[RPBE//rev-vdW-DF2] surface step SiCl4* → SiCl3* + Cl* on the Ni termination of δ-Ni2Si(100) (cell axes b < a < c) covered beforehand with 2.9 PF3 per nm², slab area 1.05 × 10⁻¹⁴ cm² per cell (remark: not checked against measurements): energy change of the surface reaction, each species adsorbed on its own = -0.56 eV
[r2SCAN+rVV10//rev-vdW-DF2] Al–I bond cleavage in surface-bound Al(N(CH3)2)2I, giving adsorbed Al(N(CH3)2)2 and adsorbed I, on Al-terminated D023 ZrAl3(110) (remark: this method puts whole depositions too far uphill): energy change of the surface reaction, each species adsorbed on its own = -0.05 eV
[rev-vdW-DF2] reaction Rh(MeCp)* + H* → Rh* + MeCpH* on Rh(100), MeCpH: 1-methylcyclopentadiene (remark: this method puts whole depositions too far uphill; a ligand is bound by another atom than usual; an adsorbate's ring lies on the surface, and has nearly left its metal): energy change of the surface reaction, each species adsorbed on its own = 0.58 eV
[RPBE//rev-vdW-DF2] the reaction Al(Me-amd)* → Al* + Me-amd* on Al/Cu-terminated θ-CuAl2(101), Me-amd: N,N'-dimethylacetamidinate (remark: this method puts whole depositions too far uphill): energy change of the surface reaction, each species adsorbed on its own = 0.23 eV
[ωB97M-V//r2SCAN+rVV10] amorphous Ta2O5 surface with an OH density of 4.7 nm⁻², reaction O-H* + Zr(NEtMe)4 → O-Zr(NEtMe)3* + HNEtMe (first ligand exchange), slab model with a 1.27 nm² lateral cell (remark: not checked against measurements; one patch of a glass that a learned potential made): net reaction energy including product desorption, from separated reactants to separated products = -1.79 eV, reaction energy at the most stable site found, from separated reactants to separated products = -2.35 eV, energy of reaction from isolated reactants to adsorbed products, before any product desorbs = -2.96 eV, ΔE_des of the gaseous product = 1.16 eV
[rev-vdW-DF2] the reaction Co(tmeda)Cl2* + SiH3* → Co(tmeda)Cl* + SiH3Cl* on Si-terminated CoSi2(111), tmeda: tetramethylethylenediamine (remark: this method puts whole depositions too far uphill): energy change of the surface reaction, each species adsorbed on its own = 0.20 eV
[r2SCAN+rVV10//rev-vdW-DF2] SiH2Cl2* → SiHCl2* + H* on Cl-precovered, Si-terminated Mo3Si(110) (8.9 Cl/nm²), slab area 1.35 × 10⁻¹⁴ cm² per cell (remark: not checked against measurements; it may split as it lands; the layer rearranges into a higher form than its reference, and a lower one may exist): energy change of the surface reaction, each species adsorbed on its own = 0.80 eV
[optB88-vdW//rev-vdW-DF2] conversion of surface-bound CH3OH to surface-bound CH2OH and one H adatom on Ru(0001) with acac preadsorbed at an areal density of 2.5 nm⁻², 1.59 nm² cell, acac: acetylacetonate (remark: not checked against measurements): energy change of the surface reaction, each species adsorbed on its own = -0.01 eV
[RPBE//r2SCAN+rVV10] a-Si3N4 slab carrying 4.3 F and 4.3 NH per nm² of surface, etch step H(g) → H (on the site's neighbour N), with the surface's Si-N parted (the first reaction of H• near the Si-N back bond of (*N)2SiF2; once the site has reacted with 1 HF), near the site: one N that starts bonded to Si at 1.72, Si at 1.74 and Si at 1.77 Å, 1.16 nm² cell (remark: not checked against measurements; its edge-sharing tetrahedra may be unusually reactive; one patch of a glass that a learned potential made; one site of one small amorphous model; the surface is metastable, as it has a lower form): product energy relative to the separated reactants = -0.25 eV
[rev-vdW-DF2] reaction Mo(HN(CH3)2)(N(CH3)2)3(NH2)* → Mo(N(CH3)2)3(NH2)* + HN(CH3)2* on Mo/N-terminated β-Mo2N(001) (remark: this method puts whole depositions too far uphill): energy change of the surface reaction, each species adsorbed on its own = -1.15 eV
[r2SCAN+rVV10//rev-vdW-DF2] elementary step cyclo[C(CH3)(SiH2)CHCHCHCH]* → cyclo[C(CH3)(SiH)CHCHCHCH]* + H* on ZrSi2(021) with Si termination (lattice setting c < a < b) (remark: not checked against measurements): energy change of the surface reaction, each species adsorbed on its own = -0.33 eV
[HSE06-D3(BJ)//r2SCAN+rVV10] α-cristobalite SiO2(101) with 4.9 single silanols per nm², reaction Zr-O-H* + TiCl4 → Zr-O-TiCl3* + HCl (next cycle's ligand exchange; following O-H* + ZrCl4 → O-ZrCl3* + HCl and then O-ZrCl3* + H2O → O-ZrCl2(OH)* + HCl and then O-ZrCl2(OH)* + H2O → O-ZrCl(OH)2* + HCl and then O-ZrCl(OH)2* + H2O → O-Zr(OH)3* + HCl; the grafted Zr is bonded to one O and one OH of the surface), 1.63 nm² cell (remark: not checked against measurements; other bonds change too): reaction energy after byproduct desorption, relative to the separated reactants = -0.32 eV, E(adsorbed products before desorption) − E(separated reactants) = -0.58 eV, energy required to desorb the gaseous product = 0.26 eV
[rev-vdW-DF2//r2SCAN+rVV10] hydrogen-terminated silicon (110) with one Si-H bond per top-layer atom, etch step (*Si)(*SiH)2SiCl + Cl2(g) → (*SiH)2SiCl2 + *SiCl (Cl2 breaking the Si-Si back bond), simulation box with 1.25 nm² in-plane area (remark: not checked against measurements): product energy relative to the separated reactants = -2.30 eV
[rev-vdW-DF2] NH3* → NH2* + H* on N-precovered, Si-terminated TaSi2(10-12) (7.9 N/nm²), slab area 1.53 × 10⁻¹⁴ cm² per cell (remark: not checked against measurements; the surface itself rearranges; the search may have missed a lower arrangement of the layer; may include a further rebuilding of the surface): energy change of the surface reaction, each species adsorbed on its own = -1.02 eV
[rev-vdW-DF2//r2SCAN+rVV10] fluorinated alpha-Al2O3(0001), 10.2 F/nm², ligand transfer F* + Ga(CH3)3 → CH3* + GaF(CH3)2, which hands CH3 to a top Al atom (originally bonded to 2 O and 2 F), periodic surface cell, 1.37 nm² in area (remark: not checked against measurements; the starting site has a lower form): reaction energy ΔE = E(separated products) − E(separated reactants) = 0.26 eV
[r2SCAN+rVV10] Ge(111), with one H on each top Ge atom, etch step (*Ge)GeF3 + F(g) → *Ge• + GeF4(g) (F• breaking the last Ge-Ge back bond), 1.25 nm² cell (remark: not checked against measurements): reaction energy from the separated reactants to the separated products, at the best site found = -2.36 eV
[rev-vdW-DF2//r2SCAN+rVV10] GaN(0001), with three F for every four top Ga atoms, etch step *GaF2 + *N + HF(g) + H2O(g) → *GaF2-F + *N-H + H2O(g), where F is shared with Ga (HF splitting its H-F bond over GaF2 and N, with H2O as the proton's relay), 1.05 nm² cell (remark: not checked against measurements; other bonds change too; the polar slab has an unscreened field): reaction energy ΔE = E(separated products) − E(separated reactants) = -0.55 eV
[optB88-vdW//rev-vdW-DF2] reaction Ti(CH3NCH2)* → Ti* + CH3NCH2* on Si/Ti-terminated C54-TiSi2(131) (axes a < b < c) (remark: this method puts whole depositions too far uphill): energy change of the surface reaction, each species adsorbed on its own = 0.38 eV
[r2SCAN+rVV10//rev-vdW-DF2] reaction H2* → 2 H* on Ni/Si-terminated NiSi(010) (axes b < a < c) (remark: not checked against measurements): energy change of the surface reaction, each species adsorbed on its own = -1.01 eV
[rev-vdW-DF2] elementary step cyclo[CH2CH2CH2CH2CHCH]* → cyclo[CH2CH2CH2CHCHCH]* + H* on the Pt(111) surface (remark: not checked against measurements): energy change of the surface reaction, each species adsorbed on its own = -0.37 eV
[optB88-vdW//rev-vdW-DF2] the reaction CH* → C* + H* on Al/Co-terminated CoAl(110) (remark: not checked against measurements): energy change of the surface reaction, each species adsorbed on its own = -0.10 eV
[rev-vdW-DF2//r2SCAN+rVV10] otherwise clean Si(001)-(2×1) with one C substituent in the nearest equivalent top site unbonded to the site, reaction SiH3* → SiH2* + H* (decomposition of an adsorbed fragment; the group's H moves to a surface Si atom that is three or more bonds from its site) at the two atoms of one dimer (Si-SiH3 and Si-H), slab model with a 2.36 nm² lateral cell (remark: not checked against measurements; a bare dimer is flat rather than buckled in some state): energy of reaction = 0.75 eV, reaction energy for forming the product at the most favorable site found = -0.70 eV
[r2SCAN+rVV10//rev-vdW-DF2] WO2Cl2* + Si(CH3)3* → WO2Cl* + SiCl(CH3)3* on W(110) (remark: this method puts whole depositions too far uphill; a pose with a barely broken bond is lower): energy change of the surface reaction, each species adsorbed on its own = 1.04 eV
[rev-vdW-DF2] elementary step *H2O2 → 2 *OH on Mo(110) in the presence of 4.5 preadsorbed N(CH3)2 species per nm², slab area 1.12 × 10⁻¹⁴ cm² per cell (remark: not checked against measurements): energy change of the surface reaction, each species adsorbed on its own = -5.17 eV
[RPBE//rev-vdW-DF2] the reaction Al(CH3CH(CH2)CH3)(iPr-amd)* → Al(iPr-amd)* + CH3CH(CH2)CH3* on Al-terminated NiAl(100), iPr-amd: N,N'-diisopropylacetamidinate (remark: this method puts whole depositions too far uphill): energy change of the surface reaction, each species adsorbed on its own = 0.02 eV
[PBE0-D3(BJ) on r2SCAN+rVV10 geometries] Zn2SiO4 glass, reaction Si-O + H2 → Si-H + H-O of one molecule with one Si-O bond, scission of one typical 1.6 Å bond, first shell of attacked Si: 4 O, of departing O: 1 Si + 2 Zn, O-centered angles involving this bond 96° and 149° (remark: the same calculation in r2SCAN+rVV10 missed its lab check on reaction energies; a learned potential made the glass; other bonds change too; the search is unsure in glasses with a metal; reducing the cations instead may be far more favourable; the attacked bond doesn't fully break): ΔE_rxn (vs. free molecule + empty glass, negative = favourable) = 0.98 eV
[optB88-vdW//rev-vdW-DF2] the reaction C2H5* → C2H4* + H* on Al/Cu-terminated η2-CuAl(001) (axes b < c < a) (remark: not checked against measurements): energy change of the surface reaction, each species adsorbed on its own = 0.04 eV
[optB88-vdW//rev-vdW-DF2] the reaction cyclo[CCCHCHCHCH]* → cyclo[CCCCHCHCH]* + H* on Si/Ti-terminated Ti5Si3(0001) (remark: not checked against measurements; the program warned about an electronic state): energy change of the surface reaction, each species adsorbed on its own = -0.69 eV
[r2SCAN+rVV10] HfAl2O5 glass, reaction Hf-O + NH3 → Hf-NH2 + H-O of one molecule with one Hf-O bond, one representative scissile bond (2.12 Å), attacked Hf centre bound to 6 O, leaving-group O bound to 2 Al and 1 Hf at 117° and 132° to the scissile bond (remark: this method missed its lab check on reaction energies; a learned potential made the glass; other bonds change too; the search is unsure in glasses with a metal; the attacked bond doesn't fully break): ΔE_rxn (vs. free molecule + empty glass, negative = favourable) = 1.85 eV
[r2SCAN+rVV10] Si0.5Ge0.5(100)-(2×1) with one F per dimer atom, etch step F(g) → F (on its neighbour Ge), with none of the surface's bonds parted, though Ge-Ge is stretched to 3.0 Å (the first reaction of F• near the Si-Ge back bond of (*Ge)2(*GeF)SiF), near the site: one Ge atom starts bonded to Si at 2.38, Ge at 2.44, Ge at 2.45, Ge at 2.45 Å, 1.22 nm² cell (remark: not checked against measurements; its electronic state is in doubt; one random arrangement of the alloy): reaction energy relative to the separated reactants = -2.86 eV
[rev-vdW-DF2] Mo(PF3)* → Mo* + PF3* step on silicon-terminated Mo5Si3(110) (remark: this method puts whole depositions too far uphill; a ligand is bound by another atom than usual): energy change of the surface reaction, each species adsorbed on its own = 0.34 eV
[RPBE//rev-vdW-DF2] Ta(CH3)2Cl2* → Ta(CH3)Cl2* + CH3* on the N-terminated ε-TaN(10-11) surface (remark: this method puts whole depositions too far uphill): energy change of the surface reaction, each species adsorbed on its own = -0.92 eV